| formula | symmetry | case | functional | remark | result |
|---|---|---|---|---|---|
| α-cristobalite SiO₂(101) slab with single (Q3) silanols at a coverage of 4.9 nm⁻² | - | C atom (in a molecule with no bond to the surface; bonded to 3 H and N; one of 4 alike) of intact adsorbed Zr(NEtMe)4, 0.61 nm⁻² coverage | r2SCAN on r2SCAN+rVV10 geometries | at best metastable, as a reacted form is lower | Bader charge on C in the ground state 0.44 e; Q_Bader of C (final state, incl. core-hole charge) -0.74 e; Bader electrons gained by the adsorbate upon core-hole creation (overestimates the charge transfer) 0.06; initial-state C 1s CLS range over like atoms (max − min) 0.30 eV |
| Rh(111) (clean surface) | - | C atom (in CH3; bonded to 3 H, and to 2 Rh of the surface) of the adsorbed product of the step OMe* → O* + CH3* (earlier: OMe is adsorbed alone), 1.01 nm⁻² coverage | r2SCAN on r2SCAN+rVV10 geometries | the product may have lower forms | Bader charge on C in the ground state -0.23 e; Q_Bader of C (final state, incl. core-hole charge) -1.10 e; Bader electrons gained by the adsorbate upon core-hole creation (overestimates the charge transfer) 0.73 |
| hydroxylated anatase TiO₂ (001) facet with 4.7 singly coordinated OH groups per nm² | - | C atom (bonded to 3 H and C) of intact adsorbed BuOH, 0.78 nm⁻² coverage | r2SCAN on r2SCAN+rVV10 geometries | the real surface's full reconstruction is left out | Bader charge on C in the ground state -0.01 e; Q_Bader of C (final state, incl. core-hole charge) -1.05 e; Bader electrons gained by the adsorbate upon core-hole creation (overestimates the charge transfer) 0.06 |
| Al(111) (clean surface) | - | C atom (in C12H10Co2O6; bonded to 2 C and 2 Co) of reacted dicobalt hexacarbonyl tert-butylacetylene (rearranged), 0.91 nm⁻² coverage | r2SCAN on r2SCAN+rVV10 geometries | other products may be lower; a charge-transfer final state, so the main line may lie higher | Q_Bader of C (final state, incl. core-hole charge) -1.20 e; Bader electrons gained by the adsorbate upon core-hole creation (overestimates the charge transfer) 0.82 |
| silicon (100) surface in the 2×1 reconstruction with one fluorine atom bonded to each dimer atom | - | C atom (bonded to 3 H and N; one of 10 alike) of intact adsorbed Ta(NMe2)5, 0.85 nm⁻² coverage | r2SCAN on r2SCAN+rVV10 geometries | at best metastable, as a reacted form is lower | Bader charge on C in the ground state 0.42 e; Q_Bader of C (final state, incl. core-hole charge) -0.76 e; Bader electrons gained by the adsorbate upon core-hole creation (overestimates the charge transfer) 0.12; initial-state C 1s CLS range over like atoms (max − min) 0.79 eV |
| clean Cu₂O(111) surface | - | C atom (in C2H5; bonded to 2 H and C, and to O of the surface) of reacted AlEt3 (split into C4H10Al (on Cu and O) and C2H5O (with O from the slab, with no bond to the surface)), 0.81 nm⁻² coverage | r2SCAN on r2SCAN+rVV10 geometries | another termination may be more stable; the surface is metastable, as it has a lower form; other products may be lower | Bader charge on C in the ground state 0.50 e |
| clean TiN(100) surface | - | C atom (in C2H6N; bonded to 3 H and N; C-N 1.45 Å) of the adsorbed product of the step Hf(NMe2)3* → Hf(NMe2)2* + NMe2* (earlier: Hf(NMe2)4 dissociates at its bond to NMe2), 0.86 nm⁻² coverage | r2SCAN on r2SCAN+rVV10 geometries | the program warned about the relaxation's electronic state; the product may have lower forms | Bader charge on C in the ground state 0.50 e |
| bare bixbyite Y2O3(111) | - | C atom (in C3H9Si; bonded to 3 H and Si, and to Y of the surface) of reacted SiMe3Cl (split into C3H9Si (on O and Y) and Cl (on Y)), coverage 0.52 per nm² | r2SCAN on r2SCAN+rVV10 geometries | other products may be lower | Bader charge on C in the ground state -0.78 e; Q_Bader of C (final state, incl. core-hole charge) -1.40 e; Bader electrons gained by the adsorbate upon core-hole creation (overestimates the charge transfer) 0.12 |
| am-HfO₂ with a surface F concentration of 6.7 at./nm² | - | C atom (bonded to 2 H, C and Al; C-C 1.54 Å, C-Al 1.96 Å) of intact adsorbed AlEt3, 0.84 nm⁻² coverage | r2SCAN on r2SCAN+rVV10 geometries | one small patch, and a learned potential made the glass; the surface is metastable, as it has a lower form | Bader charge on C in the ground state -0.68 e; Q_Bader of C (final state, incl. core-hole charge) -1.32 e; Bader electrons gained by the adsorbate upon core-hole creation (overestimates the charge transfer) 0.12 |
| 4H-SiC | P63mc | F on C's site next to Ge on Si's site, 4H polytype, charge -1, on the C site with 4 Si at 1.88 to 1.90 Å and the Si site with 4 C at 1.88 to 1.89 Å | r2SCAN | - | 2-atom average of the C net atomic charge (Bader) at 3.0 Å from the defect center -2.79 e; Si Bader charge (one atom, 3.3 Å from the defect center) 2.78 e; 2-atom average of the Si net atomic charge (Bader) at 3.5 Å from the defect center 2.78 e; Bader charge of one C atom 3.5 Å from the defect center (lower value of the 2 types at that distance) -2.82 e; Bader charge of one C atom 3.5 Å from the defect center (higher value of the 2 types at that distance) -2.71 e; Si Bader charge (one atom, 3.6 Å from the defect center) 2.79 e |
| bare diamond(100), with symmetric dimers (2×1) | - | C atom (in CH3; bonded to 3 H, and to C of the surface) of reacted SiMe3Cl (split into C2H6ClSi (on C) and CH3 (on C)), coverage 0.99 per nm² | r2SCAN on r2SCAN+rVV10 geometries | other products may be lower | Bader charge on C in the ground state -0.05 e; Q_Bader of C (final state, incl. core-hole charge) -1.16 e; Bader electrons gained by the adsorbate upon core-hole creation (overestimates the charge transfer) 0.68 |
| Mo(110) (clean surface) | - | C atom (bonded to O and Co) of intact adsorbed Co(CO)3(NO), 0.89 nm⁻² coverage | r2SCAN on r2SCAN+rVV10 geometries | - | Bader charge on C in the ground state 0.99 e; Q_Bader of C (final state, incl. core-hole charge) 0.35 e; Bader electrons gained by the adsorbate upon core-hole creation (overestimates the charge transfer) 0.92 |
| GaAs(110), with one OH on each top Ga and one H on each top As | - | C atom (in C2H5Zn; bonded to 3 H and C) of the adsorbed product of the step O-H* + ZnEt2 → O-ZnEt* + C2H6, coverage 0.74 per nm² | r2SCAN on r2SCAN+rVV10 geometries | the surface is metastable, as it has a lower form; the product may have lower forms | Bader charge on C in the ground state 0.06 e; Q_Bader of C (final state, incl. core-hole charge) -1.05 e; Bader electrons gained by the adsorbate upon core-hole creation (overestimates the charge transfer) 0.13 |
| pristine (010) facet of β-phase Ga₂O₃ | - | C atom (in C6H16NSi; bonded to H, N and 2 C; C-N 1.52 Å, C-C 1.53 Å) of reacted SiH3(NiPr2) (split into C6H16NSi (on Ga and O) and H (on Ga)), 0.73 nm⁻² coverage | r2SCAN on r2SCAN+rVV10 geometries | the surface is metastable, as it has a lower form; other products may be lower | Bader charge on C in the ground state 0.30 e; Q_Bader of C (final state, incl. core-hole charge) -0.76 e; Bader electrons gained by the adsorbate upon core-hole creation (overestimates the charge transfer) 0.18 |
| Cu(100) (clean surface) | - | C atom (bonded to 3 H and Si; one of 3 alike) of intact adsorbed SiMe3(NMe2), 0.99 nm⁻² coverage | r2SCAN on r2SCAN+rVV10 geometries | - | Bader charge on C in the ground state -0.73 e; initial-state C 1s CLS range over like atoms (max − min) 0.09 eV |
| Ru(0001), with a quarter layer of O in hcp hollows (2×2) | - | C atom (in a molecule with no bond to the surface; bonded to 3 H and Si; C-Si 1.86 Å; one of 2 alike) of intact adsorbed SiMe3(OEt), coverage 0.99 per nm² | r2SCAN on r2SCAN+rVV10 geometries | the hole is probably overscreened in this small cell | Q_Bader of C (final state, incl. core-hole charge) -1.38 e; Bader electrons gained by the adsorbate upon core-hole creation (overestimates the charge transfer) 0.30 |
| hydroxylated hexagonal La₂O₃(0001) surface at a coverage of 10.0 OH nm⁻² | - | C atom (in C6H6N; bonded to H and 2 C; one of 5 alike) of the adsorbed product of the step OH* + aniline → NHPh* + H2O, 0.83 nm⁻² coverage | r2SCAN on r2SCAN+rVV10 geometries | one of several forms of this termination; the surface is metastable, as it has a lower form; the product may have lower forms; a little less sure, as it converged slowly | Q_Bader of C (final state, incl. core-hole charge) -1.25 e; Bader electrons gained by the adsorbate upon core-hole creation (overestimates the charge transfer) 0.15 |
| hydroxylated wurtzite ZnO(10-10), with 3.0 terminal OH, 3.0 bridging OH and 3.0 H2O per nm² | - | C atom (in C4H12NSi; bonded to 3 H and C; one of 2 alike) of the adsorbed product of the step O-H* + SiH2(NEt2)2 → O-SiH2(NEt2)* + HNEt2, coverage 0.75 per nm² | r2SCAN on r2SCAN+rVV10 geometries | the product may have lower forms | Bader charge on C in the ground state -0.07 e; Q_Bader of C (final state, incl. core-hole charge) -1.08 e; Bader electrons gained by the adsorbate upon core-hole creation (overestimates the charge transfer) 0.08; initial-state C 1s CLS range over like atoms (max − min) 0.14 eV |
| amorphous InGaZnO₄ bearing 6.9 OH groups per square nanometer | - | C atom (in C2H6AlO; bonded to 2 H, C and Al) of the adsorbed product of the step O-AlEt2* + H2O → O-AlEt(OH)* + C2H6 (earlier: AlEt3 monomer binds at O-H and loses Et as C2H6), 0.86 nm⁻² coverage | r2SCAN on r2SCAN+rVV10 geometries | one small patch, and a learned potential made the glass; the surface is metastable, as it has a lower form; the product may have lower forms | Bader charge on C in the ground state -0.62 e; Q_Bader of C (final state, incl. core-hole charge) -1.29 e; Bader electrons gained by the adsorbate upon core-hole creation (overestimates the charge transfer) 0.11 |
| bare β-Si3N4(0001) | - | C atom (in C12H9Co2O6; bonded to O and Co, and to N of the surface; one of 2 alike) of reacted dicobalt hexacarbonyl tert-butylacetylene (split into C12H9Co2O6 (on N and Si) and H (on N)), coverage 0.67 per nm² | r2SCAN on r2SCAN+rVV10 geometries | the surface is metastable, as it has a lower form; other products may be lower; less sure, as electrons probably drifted into a level that the hole pulls down | Q_Bader of C (final state, incl. core-hole charge) 0.15 e; Bader electrons gained by the adsorbate upon core-hole creation (overestimates the charge transfer) 0.80 |
| hydroxylated monoclinic ZrO₂ (-111) facet with 4.5 μ-OH groups per nm² | - | C atom (in C7H10NZr; bonded to 3 H and N) of the adsorbed product of the step O-Zr(C5H5)(NMe2)2* → O-Zr(C5H5)(NMeCH2)* + HNMe2 (earlier: ZrCp(NMe2)3 binds at O-H and loses NMe2 as HNMe2), 0.75 nm⁻² coverage | r2SCAN on r2SCAN+rVV10 geometries | the product may have lower forms | Bader charge on C in the ground state 0.40 e; Q_Bader of C (final state, incl. core-hole charge) -0.75 e; Bader electrons gained by the adsorbate upon core-hole creation (overestimates the charge transfer) 0.18 |